Simulation summary

According to rev-vdW-DF2//r²SCAN+rVV10, a rearranged form of bare monoclinic ZrO2(001), after replacing 11.2 O per nm² by S (1.07 nm² cell) (remark: a rebuilt layer, which a real surface needn't reach) has a ΔE_vac vs. the unmodified surface (referenced to the potential deep in the slab) of 0.39 eV. According to HSE06//r²SCAN+rVV10, initially bare GaN(10-10), after replacing 2 N by 3 O at 4.1 places per nm² (surface unit cell of 0.99 nm²) has a ΔE_vac vs. the unmodified surface (referenced to the potential deep in the slab) of 1.37 eV. According to RPBE//r²SCAN+rVV10, diamond(111), with one H on each top C atom, after replacing 4.6 H per nm² by Cl (surface unit cell of 0.88 nm²) (remark: r2SCAN+rVV10 missed its lab check on level shifts) has a ΔE_vac vs. the unmodified surface (referenced to the potential deep in the slab) of 1.49 eV. According to r²SCAN+rVV10, α-Al2O3(1-102) (initially bare) after replacement of 1.6 O/nm² with 2 F per O (surface unit cell of 1.22 nm²) (remark: a rebuilt layer, which a real surface needn't reach) has a ΔE_vac vs. the unmodified surface (referenced to the potential deep in the slab) of 0.63 eV.